* ZnReF6 in R-3: GAM (remark: doubtful: it includes the strain energy of another functional's geometry) E_form -2.2 eV per atom
* Sr2Au4ZnAl3 in P-4m2: DFT-HSE06 E_form -0.6 eV per atom
* ordered Si0.5Ge0.3Sn0.2 in Cm: rSCAN (remark: doubtful: it includes the strain energy of another functional's geometry) E_form 0.1 eV per atom
* IrAl3 in P42/mnm: DFT-PBEsol E_form -0.5 eV per atom